Simulation summary

Q: What does TASK give for the Ga vacancy-H complex in the near-interface region of Al₂O₃ on As-terminated (001) In₀.₅Ga₀.₅As (5.4 Å inside the In₀.₅Ga₀.₅As from interface 1, where its top As-terminated (001) surface meets Al₂O₃) (remark: one site in one model; a metastable level in HSE06; includes a wider rearrangement of the stack; the same calculation in HSE06 missed its lab check)?
A: The ε(+1/0) − E<sub>VBM</sub>, In<sub>0.5</sub>Ga<sub>0.5</sub>As is 0.00 eV and the ε(0/-1) − E<sub>VBM</sub>, In<sub>0.5</sub>Ga<sub>0.5</sub>As is 0.00 eV.